First-principles data

hexagonal indium(II) sulfide in #194, sheet, 2L | PBE | electron affinity: 4.4 eV